NaGaSi [P63/mmc] was studied in DFT (PBEsol) (remark: doubtful), where its ε(0) equals 41.1.